Crystal  Symmetry  Method  D_calc [g cm⁻³]  Formation energy with respect to competing phases [meV per atom]  Crystal binding energy relative to isolated atoms [eV per atom]
orthorhombic LiEuMgF5  Amm2  DFT-r2SCAN  5.06  46  4.95